Nb3Au (Pm-3n), Zr substituting for Au, 6.25% Zr by r²SCAN → density of electronic states g(E) within roughly 0.4 eV on either side of the Fermi level 1.092 states/eV per atom
Cu2Ni3Co2 (I4mm, No. 107), neutral cobalt vacancy (next to 4 Co and 8 Ni), 35 atoms per supercell by PBEsol → density of electronic states g(E) within roughly 0.4 eV on either side of the Fermi level 1.017 states/eV per atom, degree of spin polarisation around E_F -57.22 %, total spin magnetic moment of the cell 23.51 Bohr magnetons, largest local spin magnetic moment μ_spin 1.743 Bohr magnetons
SnGe10Si (P3m1), neutral Si-on-Sn antisite, 48-atom cell by r2SCAN-L → theoretical energy gap between occupied and unoccupied states 0.000 eV
RuPt (P4/nmm), (110) surface, 3.8 Å film by WC → vacuum work function 5.20 eV
Ga4AuPt3Sr2 (C222, No. 21), substitutional aluminum on the gallium site (site 2 of 3), 1 of 12 replaced by PBEsol → energy of substitution -0.27 eV
Ga3In3SeTe5 (Cm, No. 8), neutral gallium vacancy (site 3 of 3), pure-element reservoirs, 36-atom supercell by HSE06+D3(BJ) (remark: doubtful: it includes the strain energy of another functional's geometry) → energy of formation 2.69 eV
Hf2ZrTaS8 (P2/m), Bi substituting for Hf (site 1 of 2), 1 in 4 by r2SCAN+D3(BJ) → energy of substitution 5.45 eV
Cr2Zr3N5 (100) surface (C2/m, No. 12), 4.4 Å thin film by PBEsol → vacuum work function 4.55 eV